Computed values

- C1 Si1 [P63/mmc, hexagonal]: DFT (PBE) (remark: doubtful: it includes the strain energy of another functional's geometry) formation energy from the elements 0.51 eV/atom [measured: C1 Si1 (β, cubic, F-43m): formation enthalpy = -65.3 kJ/mol (298 K)]
- Al1 Ga1 In6 Se8 [P-42m, tetragonal]: DFT (PBE) (remark: doubtful: it includes the strain energy of another functional's geometry) formation energy from the elements -0.50 eV/atom
- Cd3Se2Te [P3m1], (11-20) surface, 6.7 Å film: DFT-LDA (remark: doubtful: it includes the strain energy of another functional's geometry) γ_surf 0.38 J/m²
- Bi2 S3 Sb2 Te3 [Cm, monoclinic], isolated sheet, 2-layer stack: PBE+D3(BJ) CBM depth below vacuum 4.62 eV
- Ir2 Mg1 Si1 [Fm-3m, cubic], neutral Ir-on-Mg antisite defect (IrMg), 32-atom supercell, referenced to the pure elements: PET-OMAD-S (machine-learned potential) E_f 2.66 eV
- ordered InTe0.5Se0.5 [R3m, rhombohedral], isolated sheet, 3-layer stack: rev-vdW-DF2 (remark: doubtful) ionization potential 5.13 eV
- Sn1 Te1 [R-3m, rhombohedral], neutral Sn vacancy (VSn), 32-atom simulation cell, +0.75% equibiaxial strain parallel to (0001): DFT (PBEsol) mean radial displacement of the defect's first coordination shell (positive outward) 0.017 Å, largest host-atom relaxation distance 0.051 Å
- Fe1 Si1, (10-10) surface slab, ~7 Å thick, outermost Si replaced by Pb: DFT (PBE) mean distance to the closest neighbouring atom 2.395 Å, distance between the outermost atomic planes 8.150 Å, distance from a substituted site to the nearest host atom in the film 2.839 Å